r2SCAN gives Nb12InPbSi4C6 (P-6) a net magnetic moment μ of 0.00 μB per atom.
r2SCAN gives La3Nb4C5 (Immm) a net magnetic moment μ of 0.01 μB per atom.
r2SCAN+U gives MgV3O8 (P21/c) (remark: the magnetic order is undecided) a net magnetic moment μ of 0.08 μB per atom.
r2SCAN gives Cr3Mn10Si5 (I4mm) a net magnetic moment μ of 0.18 μB per atom.
HSE06 gives BaLaLiO6W (Pc) a net magnetic moment μ of 0.00 μB per atom.
r2SCAN gives Co8Ni (I4/mmm) a net magnetic moment μ of 1.73 μB per atom.
PBEsol predicts that HfPd2Zn2 (I4/mmm) has a net magnetic moment μ of 0.00 μB per atom.
r2SCAN predicts that Co2FeGaGeMnNi2 (P-4m2) has a net magnetic moment μ of 1.41 μB per atom.
r2SCAN+rVV10 predicts that Rb2Sb3 (Fmmm) has a net magnetic moment μ of 0.00 μB per atom.
r2SCAN gives Na2O3Ti (Cc) a net magnetic moment μ of 0.00 μB per atom.
r2SCAN gives Hf3N6Sc2 (C2/m) a net magnetic moment μ of 0.00 μB per atom.
r2SCAN+rVV10 gives Al2HgS2Se4Si (P-4) a net magnetic moment μ of 0.00 μB per atom.
r2SCAN+rVV10 gives H4InNSSe (I212121) a net magnetic moment μ of 0.00 μB per atom.
r2SCAN gives ZrSi2-type Ge2Hf a net magnetic moment μ of 0.00 μB per atom.
r2SCAN gives CaHfN2 (Fd-3m) a net magnetic moment μ of 0.00 μB per atom.
r2SCAN gives RhSn4Y5 (Cmcm) a net magnetic moment μ of 0.00 μB per atom.
r2SCAN predicts that Cu13BeO (P-3m1) has a net magnetic moment μ of 0.00 μB per atom.
r2SCAN predicts that HgBeF4 (Cmcm) has a net magnetic moment μ of 0.00 μB per atom.
r2SCAN predicts that Ca2GaMnO5 (Ima2) (remark: the magnetic order is undecided) has a net magnetic moment μ of 0.44 μB per atom.
r2SCAN gives Al2Bi6Mn7 (C2/m) a net magnetic moment μ of 1.72 μB per atom.
r2SCAN predicts that Sc4Te5 (I4/m) has a net magnetic moment μ of 0.00 μB per atom.
r2SCAN gives Cs3CuO24U4V4 (P1) a net magnetic moment μ of 0.00 μB per atom.
r2SCAN predicts that N40PdTi39 (Cm) has a net magnetic moment μ of 0.00 μB per atom.
HSEsol predicts that Al4BeGeN6 (P21) has a net magnetic moment μ of 0.00 μB per atom.